First-principles data

According to r2SCAN+rVV10, a nanosheet of BiSb$_{3}$S$_{6}$ (lattice fixed to that of BiSb$_{3}$Se$_{6}$) (remark: doubtful) has an ionization potential of 6.17 eV. According to LDA, a nanosheet of Bi$_{2}$AsSb$_{3}$Se$_{4}$Te$_{5}$ (uniaxial strain ε$_{xx}$ = +2.4%, x ∥ shortest lattice vector) (remark: doubtful) has an ionization potential of 5.24 eV. According to RPBE, a nanosheet of ZnCd$_{3}$F$_{8}$ has an ionization potential of 8.20 eV. At the HSE level, a sheet of InSbSe2Te (remark: doubtful) shows an ionization potential of 5.52 eV. According to r2SCAN+D4, a sheet of Sb2S3 (+2% biaxial strain in its plane) has an ionization potential of 6.32 eV. At the HSE06@PBE level, a nanosheet of GeBr$_{2}$ (germanium dibromide) shows an ionization potential of 6.89 eV. According to r2SCAN+rVV10, a nanosheet of WSeTe (biaxial in-plane strain ε = +2.4%) has an ionization potential of 5.14 eV. According to GGA-PBE, a nanosheet of HfSSe has an ionization potential of 5.92 eV. According to r²SCAN, a sheet of CrOCl (+1.6% biaxial strain in its plane) has an ionization potential of 6.50 eV. At the LDA level, a sheet of HfTi3Se6S2 (on the lattice of HfSn3Se6S2) shows an ionization potential of 5.92 eV. According to LDA, a nanosheet of CrCl$_{3}$ (chromium(III) chloride) (biaxial in-plane strain ε = +1%) has an ionization potential of 6.48 eV. At the GGA-PBE level, a nanosheet of Zr$_{2}$Se$_{3}$S shows an ionization potential of 5.65 eV. According to PW91, a nanosheet of ScTeCl (uniaxial strain ε$_{xx}$ = -1%, x ∥ shortest lattice vector) has an ionization potential of 7.01 eV. According to LAK, a nanosheet of B$_{2}$PN (uniaxial strain ε$_{xx}$ = +0.8%, x ∥ shortest lattice vector) has an ionization potential of 5.23 eV. According to HSE06@PBE, a nanosheet of ZrSe$_{2}$ (zirconium diselenide) (uniaxial strain of +1.5% in the sheet plane, transverse to the shortest primitive vector) has an ionization potential of 5.94 eV. According to GGA-PBE, a nanosheet of SnSe$_{2}$ (tin diselenide) has an ionization potential of 5.91 eV. According to HSEsol, a nanosheet of SnGeSe$_{4}$ (biaxial in-plane strain ε = +1.2%) has an ionization potential of 6.42 eV. According to GGA-PBE, a sheet of SnPtSe4 (-1.2% uniaxial strain in its plane, at right angles to a shortest lattice vector) has an ionization potential of 5.51 eV. At the HSE level, a nanosheet of ScSbSeTe$_{2}$ (uniaxial strain ε$_{xx}$ = +0.5%, x ∥ shortest lattice vector) (remark: doubtful: the k-points may have missed a band edge, or a crossing of bands) shows an ionization potential of 6.25 eV. According to GGA-PBEsol, a nanosheet of GaS (gallium(II) sulfide) has an ionization potential of 6.31 eV. At the GGA-PBE level, a sheet of PtTe2 shows an ionization potential of 4.78 eV. According to HSE, a nanosheet of Sn$_{2}$PbBaF$_{8}$ has an ionization potential of 6.78 eV. At the GGA-PBEsol level, a nanosheet of GaInSe$_{3}$ (uniaxial strain of +2% in the sheet plane, transverse to the shortest primitive vector) (remark: doubtful) shows an ionization potential of 6.06 eV. At the GGA-PBEsol level, a sheet of WMoS4 shows an ionization potential of 5.86 eV. According to SCAN, a nanosheet of GeTe (germanium telluride) (biaxial in-plane strain ε = +3%) has an ionization potential of 4.51 eV. At the GGA-PBE level, a nanosheet of In$_{4}$SSe$_{2}$Te$_{3}$ (remark: doubtful) shows an ionization potential of 4.55 eV. At the HSE level, a sheet of SnGeSe2 (+2% uniaxial strain along a shortest lattice vector, other dimensions held) (remark: doubtful: the k-points may have missed a band edge, or a crossing of bands) shows an ionization potential of 5.28 eV. At the WC level, a nanosheet of ZrSSe (biaxial in-plane strain ε = +0.8%) (remark: doubtful) shows an ionization potential of 5.82 eV. At the HSE06@PBE level, a nanosheet of GaIn$_{3}$Se$_{3}$S (biaxial in-plane strain ε = +1.2%) shows an ionization potential of 6.41 eV. According to rev-vdW-DF2, a nanosheet of GeSb$_{2}$Se$_{4}$ (uniaxial strain of -2% in the sheet plane, transverse to the shortest primitive vector) (remark: doubtful) has an ionization potential of 4.99 eV. At the r²SCAN level, a nanosheet of GeS (germanium monosulfide) (lattice fixed to that of GeSe) shows an ionization potential of 5.50 eV. At the PW91 level, a nanosheet of Mg$_{2}$CaCl$_{6}$ shows an ionization potential of 8.27 eV.